Calculated properties

compound, space group, system, theory, remark, result, observed
B6P5As, "Cm, no. 8", -, DSH, -, calculated max. energy gap near E_F 1.905 eV; calculated HOMO-LUMO energy gap ΔE_HL 1.905 eV, -
TiPdAu, I4mm, "(100) surface, 8.3 Å film", PET-OMAD-S (machine-learned potential), -, specific surface energy 2.22 J/m², -
FePd6Al, "P4/mmm, no. 123", -, r²SCAN, -, D(E) averaged from about 0.4 eV below to about 0.4 eV above E_F 0.688 states/eV per atom; spin polarisation of the electronic states near the Fermi level -17.10 %; largest local spin magnetic moment μ_spin 3.578 μ_B, -
Rh3Te8, R-3, "Br substituting for Te (4-fold site), 1 in 24", r²SCAN, -, energy of substitution 0.49 eV, -
SrMgPdGe2, I-4m2, "(100) surface, 8.6 Å film", HSE12s, doubtful, D(E) averaged from about 0.2 eV below to about 0.2 eV above E_F 0.394 states/eV per atom, -
Au4InSn2, "Pbam, no. 55", "(010) surface, 15.6 Å film", LDA, -, vacuum work function 4.66 eV, -
La4Bi3Te, "I4/mmm, no. 139", "iron-on-bismuth substitution (site 1 of 2), 1 in 12", GGA-PBEsol, -, energy of substitution 4.12 eV, -
AgIn, "P2_1/m, no. 11", -, r²SCAN, doubtful: it includes the strain energy of another functional's geometry, formation enthalpy -0.01 eV atom⁻¹, -
CaCu2Al2, "I4/mmm, no. 139", "germanium-on-aluminum substitution, 1 in 10", LDA, doubtful: it includes the strain energy of another functional's geometry, energy of substitution -0.10 eV, -
Ti2V2Cu, "Fmmm, no. 69", -, GGA-PBEsol, -, D(E) averaged from about 0.4 eV below to about 0.4 eV above E_F 1.212 states/eV per atom, -
Ti3Ga, "Pmmn, no. 59", "(100) surface, 4.6 Å film", GGA-PBEsol, -, specific surface energy 2.04 J/m², -
MgAg2MnO4, "P2/m, no. 10", "neutral antisite silver on the manganese sublattice, 32-atom cell, from the pure elements", r²SCAN, -, E_f 6.79 eV, -
LaNiRuGe2, I-4m2, -, HISS, -, D(E) averaged from about 0.2 eV below to about 0.2 eV above E_F 0.268 states/eV per atom, -
YRuGa, "P-6m2, no. 187", "neutral antisite gallium on the yttrium sublattice, 36-atom cell, from the pure elements", GGA-PBEsol, -, E_f 1.53 eV, -
L12 Pt3In, "Pm-3m, no. 221", "zinc-on-platinum substitution, 1 in 24", r²SCAN, -, unit-cell parameter a 4.013 Å; avg. dopant–NN distance (12 neighbors) 2.811 Å; relative change in mean atomic volume -0.131 %, -
Ti2PtSi2, "P4/mbm, no. 127", "(100) surface, 12.4 Å film", r²SCAN+SOC, -, vacuum work function 3.94 eV, -
LiCa2TcH6, Fm-3m, -, LDA, -, calculated max. energy gap near E_F 1.830 eV; calculated HOMO-LUMO energy gap ΔE_HL 1.830 eV, -
RbLiCd3O4, Cm, "(010) surface, 5.5 Å film", HSE06, -, conduction band minimum below the vacuum level 3.18 eV, -
Hf2TiS3Se3, "R3, no. 146", -, HSE06+D3, -, V/N 23.0 Å³/atom, -
3R beta-CuCNS, -, "vanadium-on-copper substitution, 6.25% V", HSE12s, -, calculated HOMO-LUMO energy gap ΔE_HL 1.920 eV; total spin moment per cell 4 μ_B; largest local spin magnetic moment μ_spin 2.949 μ_B, -
InGa4NAs4, "Cm, no. 8", "neutral missing arsenic atom (site 4 of 4), 30-atom cell", GGA-PBEsol, "doubtful: the moment doesn't fit the electron count, so bands are partly filled on this k-mesh", total spin moment per cell 0.570 μ_B; largest local spin magnetic moment μ_spin 0.033 μ_B, -
vysotskite (palladium(II) sulfide), "P4_2/m, no. 84", "magnesium-on-palladium substitution (site 2 of 3), 1 in 16", PBE0, -, calculated max. energy gap near E_F 1.694 eV; calculated HOMO-LUMO energy gap ΔE_HL 1.694 eV, undoped PdS (P42/m): band gap = 1.6 eV
Nb8Pd, Fmmm, "(001) surface, 20.6 Å film", GGA-PBEsol, -, vacuum work function 4.65 eV, -
Ta3Nb4, "I4/mmm, no. 139", "molybdenum-on-tantalum substitution (site 1 of 2), 1 in 15", HSE06, -, energy of substitution -0.33 eV, -